Fe4O9W [P-1]
functional: HSE06, on the structure from r²SCAN+U
electronic permittivity: 5.99

Ag2S2SnTe2Zn [Fmm2]
functional: HSEsol
electronic permittivity: 8.21
lowest optical vibration at Γ: 25 cm⁻¹
highest vibration at Γ, with the longitudinal shift: 321 cm⁻¹

tetragonal tungsten trioxide [P4/ncc]
functional: r²SCAN+U
electronic permittivity: 5.60
lowest optical vibration: -100 cm⁻¹
highest vibration at Γ, with the longitudinal shift: 1079 cm⁻¹
largest principal refractive index: 2.49
largest principal Born charge of W: 10.57 e
experimental value: WO3 (P21/c): electronic permittivity 5 (300 K)

BaO6RbTaTi [R3m]
functional: r2SCAN meta-GGA
electronic permittivity: 5.02
lowest optical vibration at Γ: 134 cm⁻¹
highest vibration at Γ, with the longitudinal shift: 832 cm⁻¹
mean frequency of the polar vibrations: 200 cm⁻¹

O8SiZr3 [I-42m]
functional: r2SCAN meta-GGA
electronic permittivity: 4.62
lowest optical vibration at Γ: 131 cm⁻¹
highest vibration at Γ, with the longitudinal shift: 926 cm⁻¹
mean frequency of the polar vibrations: 201 cm⁻¹

anti-Ruddlesden-Popper Sr4Sb2O [I4/mmm]
functional: r²SCANh
electronic permittivity: 6.81
lowest optical vibration at Γ: -29 cm⁻¹
highest vibration at Γ, with the longitudinal shift: 343 cm⁻¹

MnP5Si3 [P1]
functional: r2SCAN meta-GGA
electronic permittivity: 16.96
lowest optical vibration: 208 cm⁻¹
highest vibration at Γ, with the longitudinal shift: 528 cm⁻¹
largest principal refractive index: 4.24
mean Born charge of Mn: -7.38 e

Al5Ga6MgNb3O24 [Cm]
functional: r²SCANh
electronic permittivity: 3.80
lowest optical vibration at Γ: 100 cm⁻¹
highest vibration at Γ, with the longitudinal shift: 878 cm⁻¹
largest principal Born charge of Nb: 10.80 e
largest principal refractive index: 2.11